Simulation summary

With r2SCAN meta-GGA, we obtain for Li4CaSeI4 in P3m1 a bulk modulus B of 11 GPa.

With r2SCAN meta-GGA, we obtain for PdSb2O6 in P-31m a bulk modulus B of 140 GPa.